First-principles data

LDA (VWN) run on TaP (I41md) finished: calculated gap between filled and empty levels = 0.000 eV
PBEsol run on MgCd2ZnO4 (P3m1) finished: calculated gap between filled and empty levels = 0.000 eV
HSE06+D3(BJ) run on ZrSSe (P3m1), substitutional As on the Se site (site 5 of 5), 1 in 15 finished: calculated gap between filled and empty levels = 0.000 eV
rVV10 run on In3Se2S (P3m1) finished: calculated gap between filled and empty levels = 0.076 eV
OFR2 run on CdHg6SeTe6 (Imm2) finished: calculated gap between filled and empty levels = 0.000 eV
rVV10 run on GeSb4Se7 (P-3m1), substitutional Te on the Se site (site 3 of 4), 1 in 28 finished: calculated gap between filled and empty levels = 0.060 eV
r2SCAN run on ReSTe (F-43m), substitutional Cu on the Re site, 6.25% Cu finished: calculated gap between filled and empty levels = 0.000 eV
rVV10 run on tetragonal WO3 (P4/ncc), Rh substituting for W, 25% Rh (remark: doubtful: the moment doesn't fit the electron count, so bands are partly filled on this k-mesh) finished: calculated gap between filled and empty levels = 0.000 eV